r²SCAN+rVV10 run on layered hexagonal (held flat) GaN with Y on 8.33% of the cation sites, clamped to the wurtzite phase's (0001) plane at -2% biaxial strain, one quasi-random Ga44Y4N48 cell (remark: not checked against measurements) finished: energy relative to the wurtzite film = 594.0 meV per formula unit
RPBE//rev-vdW-DF2 run on Hf5Si3 (P63/mcm) (remark: not checked against measurements) finished: harmonic free energy of formation at 200 °C = -0.706 eV/atom, harmonic free energy of formation at 300 °C = -0.703 eV/atom, harmonic free energy of formation at 400 °C = -0.700 eV/atom
ωB97M-V//ωB97X-D3(BJ) run on dissociative electron attachment to gas-phase SiF₃(NH₃) producing SiF₃⁻ and NH₃ (remark: not checked against measurements) finished: thermochemical threshold energy at 0 K = -2.08 eV
r²SCAN-D4//ωB97X-D3(BJ) run on dissociative electron capture by gaseous SiH₃Cl to give SiH₂Cl⁻ and atomic hydrogen (remark: not checked against measurements) finished: thermochemical threshold energy at 0 K = 2.01 eV
LAK on r²SCAN geometries run on amorphous In-Ga-Zn-O (In:Ga:Zn = 1:1:4), Zn atom (bonded to 5 O; 2.35 Å from the defect) at interstitial H (charge +1; as a hydroxyl; nearest metals Zn at 2.3 Å, Zn at 2.4 Å, Zn at 2.4 Å, In at 2.5 Å and Zn at 2.6 Å) (remark: such values missed their lab check; a learned potential made the glass; includes a lasting rearrangement of the glass; the sign means little, as η is near 1) finished: quadrupole coupling C_Q of ⁶⁷Zn = 12.6 MHz
harmonic transition-state theory on r²SCAN+rVV10//rev-vdW-DF2 run on conversion of Al(N(CH₃)₂)2* and TiCl₄* to Al(N(CH₃)₂)2Cl* and TiCl₃* on aluminum-terminated γ-TiAl(110) (remark: the same calculation in rev-vdW-DF2 missed its lab check on barriers; the energy of spin polarization is rev-vdW-DF2's; the program warned about an electronic state; close to its periodic image, so may depend on the cell's size; the slab's lower magnetic state isn't used) finished: log10 of the backward rate constant in s⁻¹ (300 °C, per site at unit coverages) = 9.8
RPBE//rev-vdW-DF2 run on reaction TiCl4* + Si* → TiCl3* + SiCl* on Si-terminated C49-TiSi2(021) (axes a < c < b) (remark: the barrier may be too low, as DFT didn't follow the whole path; DFT didn't follow the whole path) finished: activation barrier from the separately adsorbed reactants = 0.72 eV
DFT (r2SCAN) run on O-site N dopant in a-InGaZnO₄ (3 K/ps quench), charge state 0, N–Zn bond length 1.92 Å, N–In bond lengths 2.10 and 2.20 Å (remark: a learned potential made the glass) finished: Bader charge of that N = -1.09 e
PBEsol ΔSCF on r²SCAN+rVV10 geometries run on amorphous HfO2 with 6.7 OH per nm², F atom (bonded to C; one of 2 alike) of intact adsorbed CHF3, coverage 0.84 per nm² (remark: its lab check passed, but had no case like this; one small patch, and a learned potential made the glass) finished: core-level F 1s binding energy (from the vacuum level of the adsorbate-free surface, calibrated to one measured line) = 693.25 eV
LAK ΔSCF on r²SCAN geometries run on amorphous In-Ga-Zn-O (In:Ga:Zn = 1:2:1), pristine structure from quench run 4 (remark: such values missed their lab check; a learned potential made the glass) finished: change in the mean binding-energy difference O 1s less In 3d (relative to crystalline In2O3) = 0.12 eV, change in the mean binding-energy difference O 1s less Ga 2p (relative to crystalline β-Ga2O3) = -0.22 eV, change in the mean binding-energy difference O 1s less Zn 2p (relative to crystalline ZnO) = -0.18 eV
hybrid DFT (HSE06) run on O vacancy decorated with 2 H atoms near the amorphous SiO₂/amorphous InGaZnO₄ interface, within non-crystalline InGaZnO₄, 6.4 Å from interface no. 1 (remark: one site in one model; shallow levels aren't counted; the passivant doesn't stay bonded at the defect; includes a wider rearrangement of the stack; its depth differs with its charge) finished: stable charge across the gap of amorphous InGaZnO4 = 4 e
RPBE run on NbSi₂ (P6₂22, no. 180), silicon-on-niobium-site plus niobium monovacancy pair (remark: the same calculation in r2SCAN missed its lab check on diffusion in compounds) finished: effective formation energy (stoichiometric crystal at 300 °C) = 4.97 eV
ωB97M-V//ωB97X-D3(BJ) run on gaseous TiCp(NH2)⁻, doublet, anion of: amido(cyclopentadienyl)titanium (remark: a ground state's spin is unsure; spin-contaminated; more diffuse functions might bind the anion more; the ion is at best metastable) finished: electronic energy of the quartet relative to the doublet = 0.09 eV
rev-vdW-DF2//r²SCAN+rVV10 run on amorphous Al2O3 with 7.2 OH per nm², reaction [C2H5O]* + Ru(tmm)(CO)3 → [C2H5O]Ru(tmm)(CO)2* + CO (Ru(tmm)(CO)3 = tricarbonyl(trimethylenemethane)ruthenium) at a full inhibitor layer of ethanol (bound by EtOH + OH* → C2H5O* + H2O; 5.4 per nm²), less one molecule per cell,, 1.11 nm² cell (remark: not checked against measurements; one patch of a glass that a learned potential made; the separated products may be too high; the slab has a lower form) finished: reaction energy (from the separated reactants to the separated products) = 1.29 eV
optB88-vdW//r²SCAN+rVV10 run on clean Cu(111), inhibitor layer of ethanethiol (bound by EtSH → C2H5S* + ½ H2), lateral cell area: 1.48 nm² (remark: r2SCAN+rVV10 missed its lab check on layers' densities and losses) finished: reaction energy per added molecule (from 0 to 0.7 per nm²) = -1.13 eV, reaction energy per added molecule (from 0.7 to 1.3 per nm²) = -1.12 eV, reaction energy per added molecule (from 1.3 to 2 per nm²) = -1.25 eV, reaction energy per added molecule (from 2 to 2.7 per nm²) = -1.10 eV, reaction energy per added molecule (from 2.7 to 3.4 per nm²) = -1.30 eV, reaction energy per added molecule (from 3.4 to 4 per nm²) = -1.22 eV
rev-vdW-DF2//r²SCAN+rVV10 run on bare Mo(110), Mo(CO)6 adsorbed, 1.12 nm² cell (remark: this method missed its lab check on desorption; the adsorbed molecule has a nearly broken bond) finished: molecular adsorption energy (negative if bound) = -4.77 eV